First-principles data

transition-state theory on r²SCAN+rVV10 gives the reaction [C3H7O]* + HfCl4 → Cl* + [C3H7O]HfCl3 at a full inhibitor layer of isopropanol (bound by iPrOH + OH* → C3H7O* + H2O; 5.0 per nm²) on amorphous HfO2 with 6.7 OH per nm² (1.19 nm² cell, gas at 10 Pa) (remark: not checked against measurements; from a constrained structure, not a true saddle; one patch of a glass that a learned potential made; other bonds change too; the top may be a constrained point on the way into the layer; with estimated vibrations) a log10(r_net / s⁻¹) per site at 150 °C, competing reactions neglected of -6.8, a log10(r_net / s⁻¹) per site at 250 °C, competing reactions neglected of -5.7 and a log10(r_net / s⁻¹) per site at 350 °C, competing reactions neglected of -4.9.